First-principles data

r2SCAN+rVV10//rev-vdW-DF2 predicts that SiCl3 on Si-terminated Mo3Si(110) (remark: the same calculation in rev-vdW-DF2 missed its lab check) has a formation energy relative to HCl(g), SiH4(g) and H2(g) of -3.75 eV.

RPBE//rev-vdW-DF2 gives CHC* on the Si-terminated hexagonal MoSi2(10-11) surface (remark: the same calculation in rev-vdW-DF2 missed its lab check) a formation energy ΔEf with respect to gaseous CH4 and H2 of 3.09 eV.

hybrid DFT (HSE06) gives N_O in a-InGaZnO4 (cooling rate 3 K/ps) (at an O site originally bonded to Ga at 1.84 Å, Ga at 1.86 Å, In at 2.20 Å, Fermi level at the conduction band minimum, against ½N2 and ½O2) (remark: a learned potential made the glass; not checked against measurements, and a related check on crystals missed; a single hole may be bound too weakly; one site in one model) an E_f (q = 0) of 4.66 eV.

rev-vdW-DF2 predicts that SiH2OCH3 on Si-terminated TaSi2(10-12) (remark: this method missed its lab check; the surface itself rearranges) has a formation energy with CH4(g), H2O(g), SiH4(g) and H2(g) as reference species of -0.88 eV.

RPBE//rev-vdW-DF2 gives SiH2F on the (111) surface of molybdenum (remark: the same calculation in rev-vdW-DF2 missed its lab check) a formation energy relative to HF(g), SiH4(g) and H2(g) of -2.87 eV.

RPBE//rev-vdW-DF2 predicts that AlH(hfac) adsorbed on Ru(0001) (hfac: hexafluoroacetylacetonate) (remark: the same calculation in rev-vdW-DF2 missed its lab check) has a formation energy relative to Al(s), H2O(g), CH4(g), HF(g) and H2(g) of 9.45 eV.

rev-vdW-DF2 gives SiH2CH2CHCH2 adsorbed on Ni-terminated δ-Ni2Si(100) (axes b < a < c) (remark: this method missed its lab check) a formation energy relative to CH4(g), SiH4(g) and H2(g) of 0.27 eV.

hybrid DFT (HSE06) gives O_i point defect near the interface of a-HfO2 on a-InGaZnO4 (1.4 Å into the amorphous InGaZnO4 from interface 1, bonded to 1 O at charge +2, bonded to 1 Ga + 3 Zn at charge -2, Fermi level at the VBM of amorphous InGaZnO4, against O2 molecules) (remark: one site in one model; includes a wider rearrangement of the stack; the defect moves or rebonds away from this site; not checked against measurements) an E_f (q = -1) of 3.14 eV and an E_f (q = -2) of 5.00 eV.

HISS predicts that H_i point defect near the interface of a-Al2O3 on a-InGa3Zn2O8 (0.6 Å into the amorphous Al2O3 from interface 1, bonded to 1 O at charge +1, bonded to 2 O at charge -1, Fermi level at the VBM of amorphous InGa3Zn2O8, against H2 molecules) (remark: one site in one model; the H stays a proton, with its electrons on the stack's own atoms; not checked against measurements) has an E_f (q = 0) of 2.04 eV and an E_f (q = -1) of 4.63 eV.

RPBE//rev-vdW-DF2 gives CH2N on Al-terminated Al3Ta(110) (remark: the same calculation in rev-vdW-DF2 missed its lab check) a formation energy relative to CH4(g), NH3(g) and H2(g) of 1.79 eV.

DFT (r2SCAN) predicts that interstitial F in amorphous In-Zn oxide (In:Zn = 5:1) (at a site where it rests at charge -1 as a fluoride ion, with F bonded to In at 2.19 Å, In at 2.25 Å, In at 2.34 Å, Fermi level at the conduction band minimum, against ½F2) (remark: a learned potential made the glass; not checked against measurements; one site in one model) has an E_f (q = -1) of -2.65 eV.

r2SCAN+rVV10//rev-vdW-DF2 gives Rh(cyclo[CCH2CH2CHCHCH2CH2CH])Cp adsorbed on Rh(211) (remark: the same calculation in rev-vdW-DF2 missed its lab check; some starts fell apart, so it may be short-lived; the slab's lower magnetic state isn't used) a formation energy relative to Rh(s), CH4(g) and H2(g) of 10.84 eV.